Calculated properties

[PET-OMat-S (machine-learned potential)] Y2SSe2 in P-6m2, hexagonal, +2% biaxial strain in the (0001) plane: volume = 31.2 Å³/atom